the reaction CCHCHC(C)C* → CCHCHCC* + C* on Ir(211) by rev-vdW-DF2 -> d_TS(C–C) of the breaking bond 2.27 Å, ν_imag of the transition state (magnitude, slab frozen) 247 cm⁻¹, net adsorbate charge at the transition state from Bader analysis -0.91 e, ZPE correction to E_a,fwd -0.06 eV
surface reaction CHC(O)CHCCHC_ads → CCHCCHCO_ads + CH_ads over Ru(0001) by rev-vdW-DF2 -> d_TS(C–C) of the breaking bond 1.84 Å, ν_imag of the transition state (magnitude, slab frozen) 337 cm⁻¹, net adsorbate charge at the transition state from Bader analysis -1.43 e, ZPE correction to E_a,fwd -0.08 eV
surface reaction CHCCC_ads → CHC_ads + C2_ads over Mo(110) by rev-vdW-DF2 -> d_TS(C–C) of the breaking bond 1.91 Å, ν_imag of the transition state (magnitude, slab frozen) 366 cm⁻¹, net adsorbate charge at the transition state from Bader analysis -2.38 e, ZPE correction to E_a,fwd -0.04 eV
CHCHCCHCH* dissociation into CHCHCCH* and CH* on the Co/Si-terminated CoSi2(110) surface by rev-vdW-DF2 -> d_TS(C–C) of the breaking bond 2.52 Å, ν_imag of the transition state (magnitude, slab frozen) 298 cm⁻¹, net adsorbate charge at the transition state from Bader analysis -3.60 e, ZPE correction to E_a,fwd -0.09 eV